Computed values

NTa (P6̄2m), interstitial fluorine diffusion, on the way F takes a site of N and pushes that atom out, in the fastest direction, along [001], under 1 bar of F2, as if the solution stayed dilute and no compound formed by RPBE + harmonic transition-state theory on rescaled r2SCAN geometries and vibrations (remark: not checked against measurements; a lower path may have been missed; beyond the dilute limit, so only a formal value) -> log10 permeability in atoms/(m·s) at 100 °C -32.6
amorphous phase of In-Ga-Zn-O with 1:3:2 cation stoichiometry, O atom (bonded to 1 In, 1 Ga and 1 Zn; to 1 In, 2 Ga and 1 Zn without the defect; 3.07 Å from the defect) at an O vacancy (charge +2; the missing O was bonded to 1 In, 1 Ga and 1 Zn; nearest metals Zn at 2.4 Å, In at 2.5 Å, Ga at 2.8 Å, Zn at 3.1 Å and Zn at 3.3 Å) by r2SCAN (remark: such values missed their lab check; a learned potential made the glass) -> NQCC C_Q for ¹⁷O -3.67 MHz, EFG asymmetry parameter η 0.69
tetragonal (P42/nmc) HfO2 with In on 12.5% of the cation sites and compensating vacancies on 3.12% of the O sites, stress-free, one quasi-random Hf28In4O62 cell by HSE06 (remark: not checked against measurements; the tetragonal cell is distorted, and is tetragonal only on average; the cell is held, and may deform if free) -> mean optical dielectric constant 4.38
surface reaction Al(Me-amd)(C₂H₅)(ads) → Al(Me-amd)(ads) + C₂H₅(ads) on CoAl(110) (Al/Co termination), Me-amd: N,N'-dimethylacetamidinate by harmonic transition-state theory on r2SCAN+rVV10//rev-vdW-DF2 (remark: the same calculation in rev-vdW-DF2 missed its lab check on barriers; the slab's lower magnetic state isn't used) -> log₁₀ of the forward rate constant kf (s⁻¹) at 200 °C 11.1, log₁₀ of the forward rate constant kf (s⁻¹) at 300 °C 11.6, log₁₀ of the forward rate constant kf (s⁻¹) at 400 °C 11.9, common logarithm of the rate constant of the back reaction in s⁻¹ per site, at 300 °C and unit coverages 7.2
pristine Si(100) in the p(2×2) asymmetric-dimer structure, band of the antisymmetric deformation of CH3 bonded to N (4 modes per cell) at the reacting site after the step SiMe3(NMe2) → SiMe3* + NMe2*, 1.2 nm² cell by PBEsol (remark: not checked against measurements; the product may have lower forms; rough, from few k-points) -> integrated IR absorption intensity per cell, summed over both in-plane polarisations 200 km/mol
the gas-phase dissociative electron attachment e⁻ + AsOF → AsF⁻ + O by r2SCAN-D4//ωB97X-D3(BJ) (remark: not checked against measurements) -> thermochemical reaction threshold ΔE(0 K) 4.55 eV
gas-phase dissociation ZnMe(SH)⁻ → Zn(SH) + CH3⁻ by ωB97M-V//ωB97X-D3(BJ) (remark: not checked against measurements) -> reaction energy for dissociation at 0 K 3.12 eV
(0001)-oriented LaF₃ surface, reaction La(Me2amd)2* + F* + H(Me2amd)(g) → La(Me2amd)3* + HF(g) (Me2amd = N,N'-dimethylacetamidinate) at a top La atom (originally bonded to 9 F), 1.33 nm² cell by HSE06-D3(BJ)//r2SCAN+rVV10 (remark: not checked against measurements; a state may be metastable; crowded by its periodic images) -> reaction energy of ligand uptake 1.98 eV